DFT results

hexagonal IrMgP (space group P-62m), As atom occupying a P lattice site (next to 3 Ir and 6 Mg), doped with 5.56% arsenic
functional: optPBE-vdW
mean density of states in a window of roughly ±0.4 eV centred on E<sub>F</sub>: 0.269 states/eV per atom